[r²SCAN+rVV10 with HSE06 band edges] Pnma BiCuS2 (100) covered by Cmcm ZrSi2 (001) (remark: this method failed a lab check: a barrier's change between two metals on one substrate): electron barrier = 0.40 eV
[r²SCAN+rVV10 with HSE06 band edges] P63/mmc Tm(0001) on Pbca PdSe2(001) (remark: this method failed a lab check: a barrier's change between two metals on one substrate; 4f levels left out): electron barrier = 0.10 eV
[r²SCAN+rVV10 with HSE06 band edges] AgMg (110) on top of LiAlO2 (100) (γ-LiAlO2 type): electron barrier = 2.20 eV
[r²SCAN with hybrid band edges] a-Ti0.9Al0.1O1.95 deposited on Si (remark: a learned potential made the glass; this method failed its lab check): electron barrier = 0.266 eV
[r²SCAN with HSE06 band edges] InGaP2 (001) covered by Nb2AlC (remark: this method failed its lab check): electron barrier = 0.47 eV
[r²SCAN+rVV10 with HSE06 band edges] Pt(111) on Si3N4(10−10) (α-silicon nitride structure): electron barrier = 4.70 eV
[r²SCAN+rVV10 with HSE06 band edges] monolayer Bi2Se3 on ZrSiTe (remark: this method failed a lab check: a barrier's change between two contacts, against spectra): electron barrier = -0.488 eV
[r²SCAN+rVV10 with HSE06 band edges] P4/nmm BiOF (001) covered by P6_3/mmc V2AlC (0001) (remark: this method failed a lab check: a barrier's change between two metals on one substrate): electron barrier = 0.60 eV
[r²SCAN with HSE06 band edges] CdZnTe2 (110) covered by ErPt3 (remark: this method failed its lab check; 4f levels left out): electron barrier = 0.70 eV, hole barrier = 0.77 eV
[r²SCAN+rVV10 with HSE06 band edges] Co (0001) on top of LaScO3 (010) (orthorhombic perovskite type): electron barrier = 2.90 eV
[r²SCAN+rVV10 with HSE06 band edges] Im-3 IrSb3 (110) covered by Pm-3m HfRu (110) (remark: this method failed a lab check: a barrier's change between two metals on one substrate): electron barrier = 0.31 eV, hole barrier = 0.39 eV
[r²SCAN+rVV10 with HSE06 band edges] R-3m GeSb2Te4 (0001) covered by R32 Ni3Se2 (01-12) (remark: this method failed a lab check: a barrier's change between two metals on one substrate): electron barrier = 0.27 eV, hole barrier = -0.14 eV
[r²SCAN with HSE06 band edges] AlN (0001) covered by Hf (remark: this method failed its lab check): electron barrier = 3.30 eV, hole barrier = 2.31 eV
[r²SCAN+rVV10 with HSE06 band edges] P-62m CaAgAs (10-10) covered by Imm2 Cu2SnTe3 (101) (remark: this method failed a lab check: a barrier's change between two metals on one substrate): electron barrier = 0.20 eV, hole barrier = -0.14 eV
[r²SCAN+rVV10 with HSE06 band edges] monolayer BiOBr on Sb(01-12) (remark: this method failed a lab check: a barrier's change between two contacts, against spectra): electron barrier = -0.383 eV
[r²SCAN with hybrid band edges] a-Ti0.9Ga0.1O1.95 deposited on 4H-SiC (remark: a learned potential made the glass; this method failed a lab check: barrier for electrons): electron barrier = -0.402 eV